compound; space group; case; method; remark; result
w-aluminum nitride; -; Ti-Hf pair (Ti_Al–Hf_Al), charge -1, spin 3/2, about C1 symmetry, nucleus: Al with 4 N at 1.80 to 1.91 Å, 3.2 Å from the atom with the most spin; r²SCAN on HSE06 geometries; the ground state is unsure; "²⁷Al C_Q 4.22 MHz; net spin within the atom's Voronoi cell 0.014 electrons"
alpha-Al2O3; R-3c; Tc on Al's site, charge -1, spin 1/2, about C3 symmetry, nucleus: Al with 6 O at 1.85 to 2.00 Å, 3.54 Å from the atom with the most spin, mean of 3 alike; DD-PBE0 on HSE06 geometries; -; "²⁷Al C_Q -6.07 MHz; net spin within the atom's Voronoi cell 0.001 electrons"
HfZrO4; Pc; Al on Zr's site next to C on O's site, polar orthorhombic phase, Hf and Zr in alternate (001) planes, charge 0, spin 1/2, on the O site with 1 Hf and 2 Zr at a mean 2.11 Å, about C1 symmetry, nucleus: Al with 3 O at 1.77 to 1.85 Å and 1 C at 1.94 Å, part of the defect, 1.94 Å from the atom with the most spin; DFT-HSE06; -; "²⁷Al C_Q -19.0 MHz; EFG asymmetry parameter η 0.61; net spin within the atom's Voronoi cell 0.012 electrons; spin-up minus spin-down s occupation in the atom's PAW sphere -0.005 electrons; p-projected spin magnetization within the atom's PAW sphere -0.001 electrons; atomic d spin population ρ_d (PAW sphere) 0.005 electrons"